- ZrO$_{2}$(-111) (monoclinic, clean surface), ordered monolayer of the phosphonic acid C11H23O3P (R-PO(OH)2 → RPO3H* + H*, R = undec-10-enyl, H* on a surface anion), grafting density 4.51 molecules/nm², 2 per simulation cell: rev-vdW-DF2 (remark: this kind of calculation missed its lab check; such tilts were far too large; a proton has passed between the heads, so the equation gives their average form) average angle between the molecular tails and the surface normal 15 deg
- bare Ta(110), ordered monolayer of C6H6O (R-OH → RO* + ½ H2, R = phenyl), 4.35 molecules per nm², 2 per cell: rev-vdW-DF2 (remark: this kind of calculation missed its lab check; such tilts were far too large; a ring has leant over, and binds through its carbons) average angle between the molecular tails and the surface normal 46.5 deg
- clean anatase TiO$_{2}$(101) surface, ordered monolayer of the thiol C6H6S (R-SH → RS* + H*, R = phenyl, H* on a surface anion), grafting density 5.17 molecules/nm², 2 per simulation cell: rev-vdW-DF2 (remark: this kind of calculation missed its lab check; such tilts were far too large; not every molecule is bonded to the surface; protons moved, so the layer isn't quite the equation's product) average angle between the molecular tails and the surface normal 27.5 deg
- bare (1-102) surface of α-Al$_{2}$O$_{3}$, ordered monolayer of the alcohol C10H5F17O (R-OH → RO* + H*, R = 1H,1H,2H,2H-perfluorodecyl, H* on a surface anion), grafting density 2.74 molecules/nm², 2 per simulation cell: rev-vdW-DF2 (remark: this kind of calculation missed its lab check; such tilts were far too large) average angle between the molecular tails and the surface normal 48 deg
- clean RuO$_{2}$(110), ordered monolayer of the alcohol C8H18O (R-OH → RO* + H*, R = octyl, H* on a surface anion), grafting density 5.1 molecules/nm², 2 per simulation cell: rev-vdW-DF2 (remark: this kind of calculation missed its lab check; r2SCAN+rVV10's magnetism here may be an artefact; such tilts were far too large; protons moved, so the layer isn't quite the equation's product; without spin, though the layer may be magnetic) average angle between the molecular tails and the surface normal 21.5 deg
- unmodified copper (110), ordered monolayer of the phosphonic acid C12H27O3P (R-PO(OH)2 → RPO3H* + ½ H2, R = dodecyl), grafting density 4.46 molecules/nm², 2 per simulation cell: rev-vdW-DF2 (remark: this kind of calculation missed its lab check; such tilts were far too large) average angle between the molecular tails and the surface normal 42 deg
- bare La$_{2}$O$_{3}$(0001) in its hexagonal polymorph, ordered monolayer of the sulfonic acid C18H38O3S (R-SO3H → RSO3* + H*, R = octadecyl, H* on a surface anion), grafting density 2.99 molecules/nm², 2 per simulation cell: rev-vdW-DF2 (remark: this kind of calculation missed its lab check; such tilts were far too large; includes a rearrangement of the surface) average angle between the molecular tails and the surface normal 59 deg
- bare MgO(100), ordered monolayer of the phosphonic acid C6H7O3P (R-PO(OH)2 → RPO3H* + H*, R = phenyl, H* on a surface anion), 4.55 molecules per nm², 2 per cell: rev-vdW-DF2 (remark: this kind of calculation missed its lab check; such tilts were far too large; protons moved, so the layer isn't quite the equation's product; the molecules pull a cation off the surface, and may etch it) average angle between the molecular tails and the surface normal 17 deg